β-Si3N4(0001) with 6.0 NH2 and 6.0 NH per nm², band of the symmetric N-H stretch of weakly hydrogen-bonded NH2 bonded to Si (2 modes per cell) at the reacting site after the step N-MoF5* + N2H4 → N-MoF4(NHNH2)* + HF (earlier: MoF6 binds at N-H and loses F as HF; one surface proton had also moved), 1.5 nm² cell
functional: r2SCAN+rVV10
remark: the product may have lower forms
mean bond distance of the stretching bonds: 1.011 angstrom
Cartesian interatomic force constant along the bond: 41.9 eV/Å²
H-bond length d(H···N): 2.32 angstrom